Simulation summary

Calculations on Sc4SbAs3Se8Te4 in R3m with PET-OMAD-S+D3(BJ) (machine-learned potential) yield a cell volume per atom of 23.2 Å³ per atom.
With PET-OMat-S+D3(BJ) (machine-learned potential), we obtain for a substitutional phosphorus impurity at the sulfur site in In4Te2SeS in P3m1 (1/4 substitution) a substitution energy E_sub of 1.43 eV.
With PBEsol, we obtain for Li2NbOsO6 in R-3 a calculated density of 6.299 g/cm^3, an average nearest-neighbour interatomic distance of 1.957 Å, a lattice parameter a of 5.135 Å, a c-axis length of 13.61 Å, an average distance d_avg from Os to the 6 nearest atoms of 1.941 Å and an average distance d_avg from Nb to the 6 nearest atoms of 1.977 Å.
With PBEsol, we obtain for the Te (0001) surface in P3121 (film thickness 8.0 Å) a specific surface energy of 0.75 J/m².
Calculations on a freestanding sheet of InTe in P63/mmc (3 monolayers) with r²SCAN yield an EA of 4.17 eV.
Calculations on V6GaSi in Pm-3 with PBE yield a lattice parameter a of 4.744 Å.
Calculations on Ta3Nb3As5P in Cm with PET-OMat-S (machine-learned potential) yield a transverse acoustic velocity vT in polycrystalline form of 3.106 km/s and a Debye temperature from elastic wave velocities of 396.7 K.
With PBEsol, we obtain for neutral antisite lithium on the tantalum sublattice (site 1 of 2) in KLiTa2O6 in R3 (30-atom supercell) a mean outward NN displacement Δr around the defect of 0.207 Å and a maximum displacement of a host atom from its unrelaxed position of 0.381 Å.
Calculations on the PtNiGe2 (100) surface in Pmn21 (film thickness 5.5 Å) with optB88-vdW (remark: doubtful: it includes the strain energy of another functional's geometry) yield a specific surface energy of 1.38 J/m².
With SCAN, we obtain for a substitutional tantalum impurity at the titanium site (site 3 of 4) in ordered Zr0.5Ti0.5Si in Pm (25% Ta doping) (remark: doubtful: the average over energy may be far from the value at the Fermi level itself, and can even change the other way) an electronic density of states near the Fermi level (within about 0.4 eV) of 0.348 states/eV per atom.
With HSE06@PBE, we obtain for ZrS2 in P21/c a theoretical lowest direct bandgap of 1.932 eV.
Calculations on Ga3AsP2 in Cmc21 with vdW-DF-cx (remark: doubtful: it includes the strain energy of another functional's geometry) yield an enthalpy of formation of -0.35 eV/atom.